{"formula": "gaseous SnMeF3⁺", "case": "doublet, cation of: trifluoro(methyl)tin", "xc": "ωB97X-D3(BJ)", "interatomic distance d(Sn-C) [Å]": 2.410, "centre-to-ligand Sn–F distance [Å]": 1.857, "C–Sn–F angle [degrees]": 100, "θ(F–Sn–F) [degrees]": 117}